compound  symmetry  system  measured  theory  remark  result
BeAl2Te3Se  #1  -1.5% uniaxial strain parallel to [100]  -  HISS  -  calculated lowest direct bandgap 2.696 eV
BaSrAu2P2  #164  -  -  PET-OMAD-S (machine-learned potential)  -  lowest optical phonon frequency at Γ (imaginary shown as negative) 57.77 cm-1
AgSnGaF6  P3  -  -  r2SCAN+rVV10  -  lowest optical phonon frequency at Γ (imaginary shown as negative) 70.13 cm-1
BaPbMgO2Br2  #8  -  -  DFT (PBEsol)  -  ΔEf -2.01 eV atom⁻¹
Ta3Ir2In3  #189  -  -  DFT (r2SCAN)  -  average DOS within approximately ±0.2 eV of the Fermi level 0.526 states/eV per atom
RaSrMgMoO6  F-43m  -  -  DFT (r2SCAN)  -  calculated lowest direct bandgap 2.534 eV
Ba3SrCd2S6  #8  -  -  DFT (r2SCAN)  -  mean atomic volume 28.1 Å³/atom
Pb4GeSe2Te3  R3m  -  -  TASK  -  calculated energy band gap 1.24 eV
BaY2ZnSe5  #140  -  -  DFT (PBEsol)  -  ΔEf -1.65 eV atom⁻¹
MnInAl  Pmmm  -  -  hybrid DFT (HSE06)  -  average DOS within approximately ±0.4 eV of the Fermi level 0.352 states/eV per atom; largest on-site spin moment 3.959 Bohr magnetons
Mo4CuAl3  P3m1  -  -  DFT (PBEsol)  -  ΔEf 0.13 eV atom⁻¹
Li2NbPO6  #148  -  -  r2SCANh  -  calculated lowest direct bandgap 4.629 eV
Cs2PbI4  #12  -  -  hybrid DFT (HSE06)  -  lowest optical phonon frequency at Γ (imaginary shown as negative) 28.49 cm-1
Al5P3Sb2  #160  -  -  DFT (r2SCAN)  -  calculated lowest direct bandgap 0.894 eV
InNbO4  Cmmm  -  -  hybrid DFT (HSE06)  -  mass per unit volume 6.127 g cm⁻³; average nearest-neighbor distance 1.995 Å; a 6.731 Å; unit-cell parameter b 6.980 Å; c-axis lattice parameter 3.135 Å; average In-site bond length (6 nearest neighbors) 2.154 Å
NiCuGa2  I-4m2  -  -  DFT (LDA)  -  ΔEf -0.23 eV atom⁻¹
RbCO3  #167  -  -  DFT (PBEsol)  without LO-TO splitting  highest optical phonon frequency at Γ 1433 cm-1
Pb6S3SeTe2  C2/m  +3.6% shear strain between [010] and [100]  -  WC  -  calculated lowest direct bandgap 0.434 eV
MgLaCo2P2  #164  -  -  BEEF-vdW  -  ΔEf -0.76 eV atom⁻¹
Ag4Sn  #87  -  -  MACE-MPA-0 (machine-learned potential)  -  polycrystalline shear modulus in the Voigt-Reuss-Hill approximation 18.14 GPa; isotropic Young's modulus in the Voigt–Reuss–Hill (VRH) scheme 50.03 GPa; elastic stiffness coefficient c11 88.12 GPa; elastic stiffness coefficient c12 55.54 GPa; elastic stiffness coefficient c13 62.27 GPa; elastic stiffness coefficient c33 82.75 GPa
InGaAlVAs4  Pm  +2.4% uniaxial strain along [100]  -  hybrid DFT (HSE06)  -  net magnetization 0.25 μB/atom
AuPd3  #139  using the AuCu3 cell parameters  -  DFT (PBEsol)  -  product of resistivity and electron mean free path in the ab plane 6.123 10⁻¹⁶ Ω m²; c-axis resistivity scaling figure of merit (ρ0λ) 6.839 10⁻¹⁶ Ω m²
platinous sulfide  #84  (001) plane strained biaxially by +0.75%  unstrained PtS (P42/mmc): band gap = 0.64 eV (thermal gap)  TASK  -  calculated lowest direct bandgap 0.625 eV
ScGaAl2N4  #8  -1% uniaxial strain parallel to [001]  -  SevenNet-l3i5+D3(BJ) (machine-learned potential)  -  mean atomic volume 11.6 Å³/atom